Calculated properties

Compound & Case & Functional & Remark & Arrhenius activation energy of desorption of the gaseous product (250 °C) [eV] & Log10 of the rate constant of desorption of the gaseous product in s⁻¹ (250 °C) \\
\hline
amorphous SiO2 with 4.1 OH per nm² & reaction [C2H2N3]* + Hf(NMe2)4 → NMe2* + [C2H2N3]Hf(NMe2)3 (Hf(NMe2)4 = tetrakis(dimethylamido)hafnium) at a full inhibitor layer of 1,2,4-triazole (bound by triazole + OH* → C2H2N3* + H2O; 3.4 per nm²), 1.45 nm² cell, gas at 10 Pa & transition-state theory on HSE06-D3(BJ)//r2SCAN+rVV10 & not checked against measurements; one patch of a glass that a learned potential made; the slab has a lower form; with estimated vibrations & 0.94 & 11.3 \\